Crystal & Symmetry & Functional & net magnetic moment μ [Bohr magnetons per atom] \\
\hline
ReCl2 & R-3m & DFT (r2SCAN) & 0.3 \\
Ni2Se & Fm-3m & DFT (PBE) & 0.0 \\
PF3 & Pnma & r2SCAN+D4 & 0.0 \\
TaVGeC & P-3m1 & DFT (r2SCAN) & 0.0 \\